Calculated properties

InGaZnO₄ (amorphous), In atom (with a share of the trapped electrons; neighbours O at 2.12, 2.16, 2.29 and 2.34 Å; nearest metal In at 2.75 Å; 3.36 Å from the defect) at interstitial H (charge -1; as a hydroxyl; nearest metals Zn at 2.4 Å, Ga at 2.4 Å, Zn at 2.5 Å, In at 2.7 Å and In at 2.8 Å)
functional: HSE06 on r2SCAN geometries
remark: such values missed their lab check, which had only other elements; a learned potential made the glass; metals trap two of the electrons, and in HSE06 such forms are almost never as stable as charge +1
QCC C_Q for In-115: -285 MHz
electric field gradient asymmetry parameter: 0.48